DFT results

Compound & Space group & Functional & Static dielectric constant \\
\hline
β-TiBa2O4 & - & hybrid DFT (HSE06) & 15 \\
Ti4Li2O9 & P-3c1, no. 165 & r²SCANh & 30 \\
MoLuO4 & P2/c, no. 13 & r²SCAN, with HSE06's ε∞ & 18 \\
Cu3TmS3 & R-3, no. 148 & hybrid DFT (HSE06) & 14 \\